Calculated properties

Task: estimate the B3LYP-D4/C-PCM result for the intermediate in the aqueous cleavage of the In-O bond of In(OH)2(H2O)-OIn(OH)2(H2O) (a cluster model of In2O3) by Cl⁻ (3 further explicit waters, etchant at 1 mol/L, a path on which the metal first binds the new group; at this point: with the bond whole and a new group other than water on the metal).
Answer: In-O distance (bond to the leaving group) 2.199 Å, In-Cl distance (new bond) 2.555 Å and angle between the new bond and the bond to the leaving group 176 degrees

Q: What does B3LYP-D4/C-PCM give for TS3 for In-O bond rupture in the In2O3 model cluster InF2(H2O)-OIn(OH)2(H2O) by H2O2 in water, with the O-O bond of H2O2 unbroken (3 further explicit waters, etchant at 1 mol/L, a path on which the metal first binds the new group; at this point: In-O breaks) (remark: a structure keeps a stray imaginary mode)?
A: The In-O distance (bond to the leaving group) is 3.106 Å and the magnitude of the imaginary frequency is 74 cm-1.